Computed values

## AlAs, Fe at the Al position (FeAl), ground-state configuration in each charge state
HSE06 results
remark: not checked against measurements
relaxation volume (charge 0): 0.0 Å³
slope of the formation energy with tensile biaxial strain in the (001) plane (charge 0): 0 meV/%
slope of the formation energy with tensile strain under uniaxial stress along [110] (charge 0): 0 meV/%

## GaN, Sc–vacancy defect pair (ScGa–VGa), ground-state configuration in each charge state
HSE06 results
remark: the spin is unsure; not checked against measurements
relaxation volume (charge 0): 9.1 Å³
slope of the formation energy with tensile biaxial strain in the (001) plane (charge 0): -222 meV/%
slope of the formation energy with tensile strain under uniaxial stress along [100] (charge 0, minimum over orientations): -77 meV/%
slope of the formation energy with tensile strain under uniaxial stress along [100] (charge 0, maximum over orientations): -75 meV/%

## Ge, substitutional Tc dopant (TcGe), ground-state configuration in each charge state
r2SCAN results
relaxation volume (charge -1, Fermi level at the valence band top): -1.2 Å³
relaxation volume (charge -1, Fermi level at the conduction band bottom): -8.6 Å³
slope of the formation energy with tensile biaxial strain in the (001) plane (charge -1, Fermi level at the valence band top): 7 meV/%
slope of the formation energy with tensile strain under uniaxial stress along [110] (charge -1, Fermi level at the valence band top): 3 meV/%

## MgO, Au interstitial (Au_{i}), in the lowest-lying minimum on its diffusion path
PBEsol results
remark: a rival form or path lies close; not checked against measurements
relaxation volume (charge -1, Fermi level at the valence band top): 45.3 Å³
relaxation volume (charge -1, Fermi level at the conduction band bottom): 35.5 Å³

## AlNb3 (space group Pm-3n, #223), one added atom of niobium, in an Al site, the original Al pushed off it
r2SCAN results
remark: the lattice has imaginary phonons in one or more functionals; may depend on the cell's size
relaxation volume (216-site supercell): 24.3 Å³
distance from the defect atom to the nearest Al atom: 2.67 Å
Bader charge of the Nb defect atom: -0.16 e

## wurtzite BeO, F–F defect pair (FO–FO), ground-state configuration in each charge state
DD-r²SCAN results
remark: not checked against measurements
relaxation volume (charge 0): 8.4 Å³
slope of the formation energy with tensile biaxial strain in the (001) plane (charge 0): -319 meV/%
slope of the formation energy with tensile strain under uniaxial stress along [100] (charge 0, minimum over orientations): -158 meV/%
slope of the formation energy with tensile strain under uniaxial stress along [100] (charge 0, maximum over orientations): -95 meV/%

## OZn, Au at the Zn position (AuZn), ground-state configuration in each charge state
HSE06 results
remark: not checked against measurements
relaxation volume (charge -1, Fermi level at the valence band top): 9.2 Å³
relaxation volume (charge -1, Fermi level at the conduction band bottom): 6.6 Å³
slope of the formation energy with tensile biaxial strain in the (001) plane (charge -1, Fermi level at the valence band top): -98 meV/%
slope of the formation energy with tensile strain under uniaxial stress along [100] (charge -1, Fermi level at the valence band top, minimum over orientations): -36 meV/%
slope of the formation energy with tensile strain under uniaxial stress along [100] (charge -1, Fermi level at the valence band top, maximum over orientations): -23 meV/%

## baddeleyite-type HfO2, Mg–Ta defect pair (MgHf–TaHf), ground-state configuration in each charge state
r2SCAN results
remark: the pair may not be bound; not checked against measurements
relaxation volume (charge -3, Fermi level at the valence band top): 5.9 Å³
relaxation volume (charge -3, Fermi level at the conduction band bottom): 3.3 Å³

## AlZr (space group Cmcm, #63), O–vacancy defect pair (O_{i}–v_{Zr})
r2SCAN results
remark: only metastable, as the same atoms are lower as a pair
relaxation volume (192-site supercell): -4.7 Å³
distance from the defect atom to the nearest Al atom: 1.99 Å
distance from the O defect atom to the center of the vacant site: 2.21 Å

## rhombohedral perovskite AlLaO3, Si–vacancy defect pair (SiAl–VLa), ground-state configuration in each charge state
HSE06 results
remark: rough, as the host's stress is far from linear; not checked against measurements
relaxation volume (charge -1, Fermi level at the valence band top): -6.2 Å³
relaxation volume (charge -1, Fermi level at the conduction band bottom): -4.8 Å³

## AsGa, Rh interstitial (Rh_{i}), ground-state configuration in each charge state
DD-r²SCAN results
relaxation volume (charge -1, Fermi level at the valence band top): 11.1 Å³
relaxation volume (charge -1, Fermi level at the conduction band bottom): -7.1 Å³
slope of the formation energy with tensile biaxial strain in the (001) plane (charge -1, Fermi level at the valence band top): -60 meV/%
slope of the formation energy with tensile strain under uniaxial stress along [110] (charge -1, Fermi level at the valence band top, minimum over orientations): -32 meV/%
slope of the formation energy with tensile strain under uniaxial stress along [110] (charge -1, Fermi level at the valence band top, maximum over orientations): -27 meV/%

## baddeleyite (O2Zr), Cl–Y defect pair (ClO–YZr), ground-state configuration in each charge state
r2SCAN results
remark: not checked against measurements
relaxation volume (charge -1, Fermi level at the valence band top): 10.9 Å³
relaxation volume (charge -1, Fermi level at the conduction band bottom): 10.8 Å³

## HfO4Si (space group I41/amd, #141), F–Y defect pair (FO–YHf), ground-state configuration in each charge state
HSEsol results
remark: not checked against measurements
relaxation volume (charge +1, Fermi level at the valence band top): 9.3 Å³
relaxation volume (charge +1, Fermi level at the conduction band bottom): 12.9 Å³

## cubic O3Y2, Hf interstitial (Hf_{i}), in the lowest-lying minimum on its diffusion path
PBEsol results
remark: not checked against measurements
relaxation volume (charge +2, Fermi level at the valence band top): 13.4 Å³
relaxation volume (charge +2, Fermi level at the conduction band bottom): 21.6 Å³

## β-Ga2O3, S–vacancy defect pair (SO–VO), in the lowest-lying minimum on its diffusion path
r2SCAN results
remark: a rival form or path lies close; not checked against measurements
relaxation volume (charge 0): 6.9 Å³

## rutile GeO2, As–As defect pair (AsGe–AsGe), ground-state configuration in each charge state
r2SCAN results
remark: the pair may not be bound; not checked against measurements
relaxation volume (charge +2, Fermi level at the valence band top): -0.4 Å³
relaxation volume (charge +2, Fermi level at the conduction band bottom): 16.1 Å³
slope of the formation energy with tensile biaxial strain in the (001) plane (charge +2, Fermi level at the valence band top): -19 meV/%
slope of the formation energy with tensile strain under uniaxial stress along [100] (charge +2, Fermi level at the valence band top): -5 meV/%

## cubic AsB (space group F-43m, #216), Mn interstitial (Mn_{i}), in the lowest-lying minimum on its diffusion path
r2SCAN results
remark: not checked against measurements
relaxation volume (charge 0): 10.7 Å³

## sapphire (Al2O3), Cl–Y defect pair (ClO–YAl), ground-state configuration in each charge state
HSE06 results
remark: not checked against measurements
relaxation volume (charge +2, Fermi level at the valence band top): 24.7 Å³
relaxation volume (charge +2, Fermi level at the conduction band bottom): 41.1 Å³

## cubic O3Sc2 (space group Ia-3, #206), Au interstitial (Au_{i}), in the lowest-lying minimum on its diffusion path
HSE06 results
remark: a rival form or path lies close; not checked against measurements
relaxation volume (charge +1, Fermi level at the valence band top): 14.8 Å³
relaxation volume (charge +1, Fermi level at the conduction band bottom): 16.1 Å³

## Ta2N (space group P-31m), He trapped at a vacancy of N, the lowest of the inequivalent N sites, He next to 3 Ta
r2SCAN results
remark: rough, from a coarse k-mesh
relaxation volume: 2.6 Å³

## α-quartz O2Si, C–Ga defect pair (CO–GaSi), ground-state configuration in each charge state
HSE06 results
remark: not checked against measurements
relaxation volume (charge 0): -7.2 Å³

## 4H-CSi, B–Si defect pair (BC–SiC), ground-state configuration in each charge state
DD-r²SCAN results
remark: not checked against measurements
relaxation volume (charge 0): 19.3 Å³
slope of the formation energy with tensile biaxial strain in the (001) plane (charge 0): -447 meV/%
slope of the formation energy with tensile strain under uniaxial stress along [100] (charge 0, minimum over orientations): -230 meV/%
slope of the formation energy with tensile strain under uniaxial stress along [100] (charge 0, maximum over orientations): -84 meV/%

## AlN, Be–vacancy defect pair (BeAl–VAl), ground-state configuration in each charge state
r2SCAN results
remark: the spin is unsure; not checked against measurements
relaxation volume (charge -1, Fermi level at the valence band top): -0.4 Å³
relaxation volume (charge -1, Fermi level at the conduction band bottom): -7.2 Å³
slope of the formation energy with tensile biaxial strain in the (001) plane (charge -1, Fermi level at the valence band top): -106 meV/%
slope of the formation energy with tensile strain under uniaxial stress along [100] (charge -1, Fermi level at the valence band top, minimum over orientations): -55 meV/%
slope of the formation energy with tensile strain under uniaxial stress along [100] (charge -1, Fermi level at the valence band top, maximum over orientations): -22 meV/%

## NiSi2 (space group Fm-3m, #225), H interstitial (H_{i}), a further low-energy defect structure, 1 Ni adjacent to the H atom, which lies 1.57 Å from the closest ideal Ni site
r2SCAN results
remark: rough, from a coarse k-mesh
relaxation volume: 6.1 Å³

## tetragonal rutile O2Sn, Zr at the Sn position (ZrSn), ground-state configuration in each charge state
HSE06 results
remark: not checked against measurements
relaxation volume (charge 0): 2.5 Å³
slope of the formation energy with tensile biaxial strain in the (001) plane (charge 0): -33 meV/%
slope of the formation energy with tensile strain under uniaxial stress along [100] (charge 0): -7 meV/%

## hexagonal La2O3, Y–Zr defect pair (YLa–ZrLa), ground-state configuration in each charge state
DD-r²SCAN results
remark: not checked against measurements
relaxation volume (charge +1, Fermi level at the valence band top): -10.2 Å³
relaxation volume (charge +1, Fermi level at the conduction band bottom): -9.7 Å³
slope of the formation energy with tensile biaxial strain in the (001) plane (charge +1, Fermi level at the valence band top): 233 meV/%
slope of the formation energy with tensile strain under uniaxial stress along [100] (charge +1, Fermi level at the valence band top, minimum over orientations): 41 meV/%
slope of the formation energy with tensile strain under uniaxial stress along [100] (charge +1, Fermi level at the valence band top, maximum over orientations): 47 meV/%

## Si2V (space group P6222, #180), N at a vacancy trap on the Si sublattice, N with 1 Si and 3 V neighbors
r2SCAN results
remark: rough, from a coarse k-mesh
relaxation volume: 0.9 Å³

## sinoite (N2OSi2), Pd interstitial (Pd_{i}), in the lowest-lying minimum on its diffusion path
HSE06 results
remark: not checked against measurements
relaxation volume (charge 0): 3.1 Å³

## Cu2O (space group Pn-3m), Na on Cu's site next to Zn on Cu's site, in its lowest form at each charge
r2SCAN results
remark: not checked against measurements
relaxation volume (charge -1, Fermi level at the valence band top): 2.9 Å³
relaxation volume (charge -1, Fermi level at the conduction band bottom): 0.0 Å³
slope of the formation energy with tensile biaxial strain in the (001) plane (charge -1, Fermi level at the valence band top, minimum over orientations): -11 meV/%
slope of the formation energy with tensile biaxial strain in the (001) plane (charge -1, Fermi level at the valence band top, maximum over orientations): -2 meV/%
slope of the formation energy with tensile strain under uniaxial stress along [110] (charge -1, Fermi level at the valence band top, minimum over orientations): -10 meV/%
slope of the formation energy with tensile strain under uniaxial stress along [110] (charge -1, Fermi level at the valence band top, maximum over orientations): 5 meV/%

## zircon (O4SiZr), N–vacancy defect pair (NO–VO), ground-state configuration in each charge state
DD-r²SCAN results
remark: not checked against measurements
relaxation volume (charge -1, Fermi level at the valence band top): -0.3 Å³
relaxation volume (charge -1, Fermi level at the conduction band bottom): -4.6 Å³
slope of the formation energy with tensile biaxial strain in the (001) plane (charge -1, Fermi level at the valence band top): -10 meV/%
slope of the formation energy with tensile strain under uniaxial stress along [100] (charge -1, Fermi level at the valence band top, minimum over orientations): -16 meV/%
slope of the formation energy with tensile strain under uniaxial stress along [100] (charge -1, Fermi level at the valence band top, maximum over orientations): 7 meV/%

## diamond cubic Si (space group Fd-3m), Zn on Si's site next to interstitial Fe, in its lowest form at each charge
DD-r²SCAN results
relaxation volume (charge -1, Fermi level at the valence band top): 4.5 Å³
relaxation volume (charge -1, Fermi level at the conduction band bottom): 7.2 Å³
slope of the formation energy with tensile biaxial strain in the (001) plane (charge -1, Fermi level at the valence band top): -35 meV/%
slope of the formation energy with tensile strain under uniaxial stress along [110] (charge -1, Fermi level at the valence band top, minimum over orientations): -24 meV/%
slope of the formation energy with tensile strain under uniaxial stress along [110] (charge -1, Fermi level at the valence band top, maximum over orientations): -9 meV/%

## cubic diamond (C), Mg-vacancy complex (MgC–VC), ground-state configuration in each charge state
DD-r²SCAN results
relaxation volume (charge -2, Fermi level at the valence band top): 6.4 Å³
relaxation volume (charge -2, Fermi level at the conduction band bottom): 4.6 Å³
slope of the formation energy with tensile biaxial strain in the (001) plane (charge -2, Fermi level at the valence band top): -333 meV/%
slope of the formation energy with tensile strain under uniaxial stress along [110] (charge -2, Fermi level at the valence band top, minimum over orientations): -255 meV/%
slope of the formation energy with tensile strain under uniaxial stress along [110] (charge -2, Fermi level at the valence band top, maximum over orientations): -75 meV/%